DFT results

| Formula | Symmetry | Method | Result |
|---|---|---|---|
| monoclinic ordered In0.75Al0.25P0.5As0.5 | #8 | HSE06@PBE | calculated E_gap 1.35 eV |
| orthorhombic Ag2 Au1 Ga2 | #41 | PBEsol | volumetric mass density 10.37 g/cc; average nearest-neighbor distance ⟨d_NN⟩ 2.568 Å; lattice constant a 7.106 Å; unit-cell edge length b 5.587 Å; cell parameter along the c axis 8.908 Å; average nearest-neighbor distance at the 9-coordinate Ga site 2.762 Å |
| orthorhombic BaCuO2 (barium cuprate) | #51 | r2SCAN+rVV10 | D(E) averaged from about 0.2 eV below to about 0.2 eV above E_F 0.300 states/eV per atom; spin polarization near the Fermi level 24.08 %; largest local magnetic moment (spin contribution) 0.527 μ_B |
| NaScO2 | I41/amd | PBEsol | calculated E_gap 3.47 eV |